DFT results

According to HSE06, LiSiS2 in P2/m has a calculated minimum direct band gap of 2.93 eV.
According to r2SCAN, YZr4N4 in C2/m has a density of 6.72 g/cm³, a ΔE vs. competing phases of 38 meV atom⁻¹, a cohesive energy (E_coh) of 6.84 eV per atom and a total density of states (TDOS) at EF of 0.44 per eV per atom.
At the r²SCAN+rVV10 level, half-Heusler TiPtGe shows a magnetic moment per atom of 0.00 μB/atom.
At the r2SCAN level, monoclinic Pt₅Ge in C2/m, No. 12 shows a Fermi velocity (RMS average) of 2.86 10⁵ m/s, an a-axis plasma energy ħω_p of 3.40 eV, a plasma frequency along the b axis of 2.90 eV and a c-axis plasma energy ħω_p of 2.88 eV.